| compound | space group | system | method | remark | result |
|---|---|---|---|---|---|
| CrTa$_2$HfC$_3$ | R3m | - | PET-OMat-S (machine-learned potential) | - | elastic constant C44 106.3 GPa; Poisson's ratio (Hill average) 0.267; longitudinal speed of sound in a polycrystal 5.660 km/s; transverse speed of sound in a polycrystal 3.190 km/s; elastic Debye temperature 461.7 K |
| Ge5S2Se2Te | R3m | - | PET-OMat-S (machine-learned potential) | - | elastic constant C44 27.12 GPa; Poisson's ratio (Hill average) 0.259; longitudinal speed of sound in a polycrystal 3.526 km/s; transverse speed of sound in a polycrystal 2.010 km/s; elastic Debye temperature 231.7 K |
| Ga3B3As4Bi2 | P3m1 | - | PET-MAD-S 1.6 (machine-learned potential) | - | elastic constant C44 49.09 GPa; Poisson's ratio (Hill average) 0.213; longitudinal speed of sound in a polycrystal 4.809 km/s; transverse speed of sound in a polycrystal 2.905 km/s; elastic Debye temperature 349.5 K |
| Sc4MoIr3 | I4/mmm | - | PET-OMat-S (machine-learned potential) | - | elastic constant C44 58.50 GPa; Poisson's ratio (Hill average) 0.333; longitudinal speed of sound in a polycrystal 4.581 km/s; transverse speed of sound in a polycrystal 2.290 km/s; elastic Debye temperature 296.6 K |
| Cu$_5$Ni$_4$ | I4/mmm | - | EAM (force field) | - | elastic constant C44 103.0 GPa; Poisson's ratio (Hill average) 0.273; longitudinal speed of sound in a polycrystal 5.039 km/s; transverse speed of sound in a polycrystal 2.818 km/s; elastic Debye temperature 414.8 K |
| KHF2 | R-3m | - | SevenNet-0 (machine-learned potential) | - | elastic constant C44 2.12 GPa; Poisson's ratio (Hill average) 0.402; longitudinal speed of sound in a polycrystal 3.588 km/s; transverse speed of sound in a polycrystal 1.455 km/s; elastic Debye temperature 187.6 K |
| TiCaN$_2$ | I$\bar{4}$2d | - | MACE-MPA-0 (machine-learned potential) | doubtful: the cell is unstable against strain in DFT | elastic constant C44 57.93 GPa; Poisson's ratio (Hill average) 0.354; longitudinal speed of sound in a polycrystal 6.467 km/s; transverse speed of sound in a polycrystal 3.075 km/s; elastic Debye temperature 419.6 K |
| Sr$_4$SbAsBr$_2$ | I$\bar{4}$m2 | - | PET-OMat-S (machine-learned potential) | - | elastic constant C44 12.51 GPa; Poisson's ratio (Hill average) 0.233; longitudinal speed of sound in a polycrystal 3.271 km/s; transverse speed of sound in a polycrystal 1.929 km/s; elastic Debye temperature 193.6 K |
| SnRh$_4$Sc$_2$Ge | P4/nmm | - | HSE06 | - | elastic constant C44 90.73 GPa; Poisson's ratio (Hill average) 0.298; longitudinal speed of sound in a polycrystal 5.635 km/s; transverse speed of sound in a polycrystal 3.023 km/s; elastic Debye temperature 403.2 K |
| Hg$_3$Mg$_3$Se$_5$Te | P3m1 | same cell size and shape as Cd$_3$Hg$_3$Se$_5$Te | r2SCAN | - | elastic constant C44 13.72 GPa; Poisson's ratio (Hill average) 0.323; longitudinal speed of sound in a polycrystal 3.293 km/s; transverse speed of sound in a polycrystal 1.684 km/s; elastic Debye temperature 180.2 K |
| AgAu$_3$ | I4/mmm | - | EAM (force field) | - | elastic constant C44 48.43 GPa; Poisson's ratio (Hill average) 0.405; longitudinal speed of sound in a polycrystal 3.392 km/s; transverse speed of sound in a polycrystal 1.356 km/s; elastic Debye temperature 178.6 K |
| MgLi$_3$ | Fm$\bar{3}$m | same cell size and shape as Li$_3$Tl | PBEsol | - | elastic constant C44 17.39 GPa; Poisson's ratio (Hill average) 0.374 |
| Mg3La2O6 | R3m | - | PBEsol | doubtful: the cell is unstable against strain in DFT | elastic constant C44 18.15 GPa; Poisson's ratio (Hill average) 0.401; longitudinal speed of sound in a polycrystal 5.453 km/s; transverse speed of sound in a polycrystal 2.215 km/s; elastic Debye temperature 302.1 K |
| YCa$_2$Te$_3$ | P$\bar{3}$m1 | - | MACE-MPA-0 (machine-learned potential) | - | elastic constant C44 34.11 GPa; Poisson's ratio (Hill average) 0.246; longitudinal speed of sound in a polycrystal 3.909 km/s; transverse speed of sound in a polycrystal 2.268 km/s; elastic Debye temperature 237.9 K |
| In$_4$AsSb$_3$ | I$\bar{4}$2m | - | r2SCAN | - | elastic constant C44 31.03 GPa; Poisson's ratio (Hill average) 0.282; Vickers hardness (empirical estimate) 3.572 GPa; longitudinal speed of sound in a polycrystal 3.737 km/s; transverse speed of sound in a polycrystal 2.059 km/s; elastic Debye temperature 212.0 K |
| ZrNb3Os | R3m | - | PET-OMat-S (machine-learned potential) | - | elastic constant C44 72.10 GPa; Poisson's ratio (Hill average) 0.349; longitudinal speed of sound in a polycrystal 5.078 km/s; transverse speed of sound in a polycrystal 2.445 km/s; elastic Debye temperature 312.7 K |
| AlSc$_3$ | Pm$\bar{3}$m | same cell size and shape as Sc$_3$Sn | r2SCAN | - | elastic constant C44 48.69 GPa; Poisson's ratio (Hill average) 0.203; longitudinal speed of sound in a polycrystal 5.997 km/s; transverse speed of sound in a polycrystal 3.660 km/s; elastic Debye temperature 423.6 K |
| Mn$_4$C$_2$PSe | P$\bar{6}$m2 | - | HSE06 | doubtful | elastic constant C44 52.64 GPa; Poisson's ratio (Hill average) 0.285; longitudinal speed of sound in a polycrystal 5.483 km/s; transverse speed of sound in a polycrystal 3.006 km/s; elastic Debye temperature 419.4 K |
| ZrMgS$_2$ | P6$_3$/mmc | - | MACE-MPA-0+D3(BJ) (machine-learned potential) | - | elastic constant C44 67.64 GPa; Poisson's ratio (Hill average) 0.271; longitudinal speed of sound in a polycrystal 6.822 km/s; transverse speed of sound in a polycrystal 3.823 km/s; elastic Debye temperature 492.5 K |
| Al$_5$Rh$_4$Nb | P4/mmm | - | PET-OMAD-S (machine-learned potential) | - | elastic constant C44 113.9 GPa; Poisson's ratio (Hill average) 0.277; longitudinal speed of sound in a polycrystal 6.254 km/s; transverse speed of sound in a polycrystal 3.471 km/s; elastic Debye temperature 480.4 K |
| RhHfLiGe | F$\bar{4}$3m | - | HSE06 | - | elastic constant C44 111.6 GPa; Poisson's ratio (Hill average) 0.287; longitudinal speed of sound in a polycrystal 5.047 km/s; transverse speed of sound in a polycrystal 2.758 km/s; elastic Debye temperature 374.3 K |
| Al$_5$NiTi$_4$ | P4/mmm | - | PET-OMat-S (machine-learned potential) | - | elastic constant C44 115.6 GPa; Poisson's ratio (Hill average) 0.253; longitudinal speed of sound in a polycrystal 7.046 km/s; transverse speed of sound in a polycrystal 4.050 km/s; elastic Debye temperature 538.8 K |
| SnPb$_2$SSe$_2$ | P$\bar{3}$m1 | - | PET-MAD-S 1.6 (machine-learned potential) | - | elastic constant C44 39.27 GPa; Poisson's ratio (Hill average) 0.289; longitudinal speed of sound in a polycrystal 3.429 km/s; transverse speed of sound in a polycrystal 1.867 km/s; elastic Debye temperature 204.3 K |
| PtCoGeSi | P4mm | on the lattice of PtTiGeSi | MACE-MPA-0 (machine-learned potential) | - | elastic constant C44 41.68 GPa; Poisson's ratio (Hill average) 0.369; longitudinal speed of sound in a polycrystal 3.534 km/s; transverse speed of sound in a polycrystal 1.609 km/s; elastic Debye temperature 217.4 K |
| Cr$_2$TaNbC$_4$ | R$\bar{3}$m | - | PET-OMat-S (machine-learned potential) | - | elastic constant C44 164.4 GPa; Poisson's ratio (Hill average) 0.243; longitudinal speed of sound in a polycrystal 6.960 km/s; transverse speed of sound in a polycrystal 4.055 km/s; elastic Debye temperature 619.6 K |
| RuNbLiGe | F$\bar{4}$3m | - | GAM | - | elastic constant C44 124.3 GPa; Poisson's ratio (Hill average) 0.267; longitudinal speed of sound in a polycrystal 5.918 km/s; transverse speed of sound in a polycrystal 3.335 km/s; elastic Debye temperature 457.5 K |
| GaPd$_2$Co$_2$Sb | P$\bar{6}$m2 | - | MACE-MPA-0 (machine-learned potential) | - | elastic constant C44 28.64 GPa; Poisson's ratio (Hill average) 0.376; longitudinal speed of sound in a polycrystal 4.545 km/s; transverse speed of sound in a polycrystal 2.025 km/s; elastic Debye temperature 279.6 K |
| Pd$_2$Pt$_2$Co | I4/mmm | - | SevenNet-l3i5 (machine-learned potential) | - | elastic constant C44 92.47 GPa; Poisson's ratio (Hill average) 0.355; longitudinal speed of sound in a polycrystal 4.459 km/s; transverse speed of sound in a polycrystal 2.112 km/s; elastic Debye temperature 289.9 K |
| Sn$_3$In$_3$Pd$_4$ | P3m1 | - | PET-OMat-S (machine-learned potential) | - | elastic constant C44 33.75 GPa; Poisson's ratio (Hill average) 0.416 |
| Ca3Sn2O7 | I4/mmm | - | PET-MAD-S 1.6 (machine-learned potential) | - | elastic constant C44 72.74 GPa; Poisson's ratio (Hill average) 0.262; longitudinal speed of sound in a polycrystal 7.240 km/s; transverse speed of sound in a polycrystal 4.114 km/s; elastic Debye temperature 573.4 K |
| YSc2InP | P4/mmm | - | SevenNet-0 (machine-learned potential) | - | elastic constant C44 6.67 GPa; Poisson's ratio (Hill average) 0.364 |
| Cd$_2$HgS$_2$Se | P3m1 | - | PBEsol | - | elastic constant C44 13.86 GPa; Poisson's ratio (Hill average) 0.374; longitudinal speed of sound in a polycrystal 3.625 km/s; transverse speed of sound in a polycrystal 1.627 km/s; elastic Debye temperature 184.0 K |